When PbGeBiAs in R3m, rhombohedral is calculated with rev-vdW-DF2, the density of states within about 0.2 eV of the Fermi energy is 0.356 states/eV per atom and the mean Fermi speed is 9.769 10⁵ m/s.